DFT results

HSE06 run on PbSb2Te4 (R-3m), (10-14) surface, ending in half a plane of Pb over Te, from the bulk band edges finished: CBM depth below vacuum = 4.0 eV
r2SCAN+rVV10 run on rhombohedral SiAsSe3(0001) (#148), terminated by 3 Se over Si, from the bulk band edges finished: CBM depth below vacuum = 4.0 eV
r2SCAN run on tetragonal Nb5Se4(100) (#87), terminated by Se over Nb finished: direction-averaged surface stress (tensile positive) = 0.4 N/m
HSE06 run on monoclinic Cr(BF4)2(110) (#15), terminated by F over 3 F, from the bulk band edges finished: ionization potential (IP) = 8.6 eV
r2SCAN run on CdGexSi1−xP2 (x = 0.75) (#122), random alloy finished: avg. NN spacing (Ge–P) = 2.33 Å, avg. NN spacing (Si–P) = 2.26 Å
r2SCAN with HSE06 band edges run on tetragonal ordered BeSe0.5S0.5 (#122), Se vacancy (V_Se), at the allowed chemical potentials that minimize its formation energy (remark: further charges may be stable) finished: E_form at the VBM (q = +2) = -0.90 eV, E_form at the VBM (q = +1) = 1.06 eV, E_form at the VBM (q = 0) = 3.17 eV
r2SCAN with HSE06 band edges run on α-quartz-type BAsO4, Be substituting for B (Be_B) (remark: further charges may be stable) finished: PL FWHM (300 K, electron capture, initial charge 0) = 0.81 eV
r2SCAN with HSE06 band edges run on diamond (C), interstitial N atom (N_i), at the allowed chemical potentials that minimize its formation energy finished: E_form at the VBM (q = +1) = 10.08 eV, E_form at the VBM (q = 0) = 10.83 eV, E_form at the VBM (q = -1) = 14.90 eV
PBE0 run on monoclinic ZrO2, pair made of C substituting for O and Mg substituting for Zr (C_O–Mg_Zr) (remark: the host may rearrange around C_O–Mg_Zr(+6); C_O–Mg_Zr(+6) may not be converged) finished: (6+/4+) level relative to the valence band maximum = 0.81 eV
r2SCAN run on hexagonal PrCuCd(10-10) (#189), terminated by Pr over Cu finished: WF = 2.9 eV
r2SCAN run on Heusler ScCu2In(110) (#225), terminated by ScCu2In over ScCu2In finished: surface energy σ = 1.4 J/m^2
r2SCAN run on cubic Co2AlSi(100) (#225), terminated by half a layer of AlSi over 2 Co finished: WF = 4.3 eV
r2SCAN run on Ge3N4 (P31c) finished: energy above hull (E_hull) = 0.0 meV/atom, energy of cohesion = 4.56 eV per atom, theoretical density = 5.24 g/cm³; vs measured: density 5.25 g/cm³ (α)
r2SCAN run on rhombohedral HoMo6Se8(10-11) (#148), terminated by half a layer of Ho over Se finished: direction-averaged surface stress (tensile positive) = -1.6 N/m
r2SCAN with HSE06 band edges run on trigonal Rb2TbYO4 (#164), Mg substituting for Tb (Mg_Tb) finished: zero-phonon line energy E_ZPL for capture of an electron by the defect with charge 0 = 3.99 eV, Franck–Condon relaxation energy on electron trapping by the 0 charge state = 1.22 eV, ⟨ħω⟩ (e⁻ capture, initial q = 0) = 44 meV, lower limit on the Huang–Rhys factor for electron capture by a center of charge 0 = 27.7, classical NMP barrier (e⁻ capture, initial charge state 0) = 1.56 eV, luminescence peak if a centre of charge 0 captures an electron radiatively = 2.76 eV
r2SCAN with HSE06 band edges run on M-type LuTaO4, Zr substituting for Lu (Zr_Lu) finished: no-phonon line energy for hole trapping by the defect in charge state 0 = 4.72 eV, relaxation energy E_rel (hole capture, initial charge 0) = 0.90 eV, mean phonon energy ħω for hole capture at q = 0 = 77 meV, HR factor S, lower limit (h⁺ capture, charge state 0) = 11.6, classical barrier ΔEb for non-radiative hole capture in the 0 charge state = 4.06 eV, vertical emission energy for radiative hole capture by the 0 state = 3.82 eV